DFT results

Ba2SrTi3O9 (Pmm2), neutral Ba vacancy, 30-atom cell / PBE (remark: doubtful: the moment doesn't fit the electron count, so bands are partly filled on this k-mesh) / total magnetization of the cell 0.569 Bohr magnetons / largest local spin magnetic moment μ_spin 0.091 Bohr magnetons
Ta2LiNaO6 (R3), Na-site Mg, 1 in 4 / PBE (remark: doubtful) / total magnetization of the cell 0.174 Bohr magnetons / largest local spin magnetic moment μ_spin 0.040 Bohr magnetons
rhombohedral Al4C3 (R-3m), neutral Al vacancy (site 2 of 2), 28-atom cell / r²SCAN (remark: doubtful) / total magnetization of the cell 0.393 Bohr magnetons / largest local spin magnetic moment μ_spin 0.316 Bohr magnetons
PbFCl-type BaFBr, neutral Ba vacancy, 24-atom cell / PBEsol (remark: doubtful) / total magnetization of the cell 0.051 Bohr magnetons